First-principles data

rev-vdW-DF2 run on Sc5Co4Ga (P4/mmm), (101) surface, 9.2 Å film (remark: doubtful: it includes the strain energy of another functional's geometry) finished: γ_surf = 2.1 J/m^2
optB86b-vdW run on IrNiGe2 (Pmc21), (010) surface, 11.9 Å film finished: work function φ = 5.0 eV
r2SCAN run on NiPtCo2Fe2 (P-3m1), (10-10) facet, 14.0 Å film (remark: doubtful: it includes the strain energy of another functional's geometry) finished: γ_surf = 2.3 J/m^2
mBEEF run on Ti3RhPt2 (P4/mmm), (101) surface, 10.9 Å film finished: calculated band gap = 0.0 eV
LDA run on In5CuY (P4/mmm), neutral Cu antisite on the In site (12-fold site), 28-atom cell, from the pure elements (remark: doubtful) finished: E_form = 0.6 eV
TM run on L12 SnPt3 finished: D(E) averaged from about 0.4 eV below to about 0.4 eV above EF = 0.348 states/eV per atom
DD-RSH-CAM run on CrBaP2O7 (P-1), Cr-site Ga, 1 in 4 finished: calculated maximum gap around the Fermi energy = 3.446 eV, calculated energy of the lowest unoccupied state relative to the highest occupied state = 3.446 eV, total spin moment ms of the cell = 13 μ_B, max. atomic spin moment ms = 3.427 μ_B
r2SCAN run on Ga2CuAuO4 (P-6m2), (11-20) facet, 6.0 Å film finished: electron affinity χ = 4.2 eV
r2SCAN+rVV10+SOC run on SrRhZn (P4/nmm), (100) surface, 9.0 Å film finished: work function φ = 3.1 eV
PBEsol run on NbVO4 (P-421m), O-site H (next to 2 Nb and 1 V), 6.25% H finished: D(E) averaged from about 0.4 eV below to about 0.4 eV above EF = 0.389 states/eV per atom, spin polarization near the Fermi level = 53.65 %, total spin moment ms of the cell = 8.995 μ_B, max. atomic spin moment ms = 1.806 μ_B
vdW-DF3-opt2 run on In3Ru (P42/mnm) finished: calculated band gap = 0.2 eV
r2SCAN run on SnIrRuTi (Imm2) finished: lattice parameter a = 4.228 Å, b = 4.230 Å, c-axis lattice parameter = 6.967 Å, density = 12.26 g/cc, mean nearest-neighbour distance = 2.739 Å, avg. distance from Ir to its 12 NNs = 2.823 Å